Task: estimate the LDA result for the FeIrTi2 (110) surface (space group Fm-3m) (d_slab = 6.4 Å).
Answer: net magnetic moment 0.0 μB/atom

Q: What does HSE06 give for the Cs2I6Th (111) surface (space group Fm-3m) (d_slab = 20.6 Å)?
A: The mean distance to the nearest neighbour is 3.315 Å, the distance between the film's outermost nuclei is 17.65 Å and the shortest distance between two atoms is 3.048 Å.

Q: What does r2SCAN give for CsNaTe (space group P4/nmm)?
A: The theoretical band gap is 2.6 eV.

Q: What does GFN1-xTB (tight binding) give for wurtzite CSi?
A: The theoretical band gap is 2.7 eV.
Experimentally, it has a band gap of 3.3 eV (2H).